Computed values

When Ta2BeNb3 (R-3m) is calculated with r2SCAN, the formation enthalpy is 0.15 eV per atom.

We ran r2SCAN on Mo2WTiSi4 (Pmm2) and found that its formation enthalpy is -0.22 eV per atom.

We ran PBEsol on In4PAs2Sb (Pmm2) and found that its formation enthalpy is -0.15 eV per atom.

We ran LAK on Ba2Pb2As2O (I4/mmm) (remark: doubtful: it includes the strain energy of another functional's geometry) and found that its formation enthalpy is -1.02 eV per atom.